{"formula": "zinc-blende SiC (3C, F-43m) with 6.25% Cd substitution on the Si sublattice (3.0×10²¹ dopants/cm³)", "case": "regularly spaced neutral dopants, constrained to the pristine r2SCAN cell, no SO coupling", "xc": "TASK on r2SCAN geometries", "remark": "not checked against measurements; its carriers are neither clearly free nor bound; the valence band edge is ill-defined", "calculated ⟨E_IB⟩ − E_V of the lowest minority-spin gap impurity band [eV]": 0.29, "calculated lowest minority-spin in-gap impurity band, lower edge relative to the valence band maximum [eV]": 0.10, "calculated upper edge of the lowest impurity band for minority spin in the forbidden gap relative to the valence-band top [eV]": 0.89, "occupation of the lowest in-gap minority-spin impurity band [%]": 90, "share on Cd of the lowest minority-spin impurity band in the gap [%]": 21, "percentage of the lowest-energy minority-spin dopant-induced gap band residing on atoms next to cadmium [%]": 43}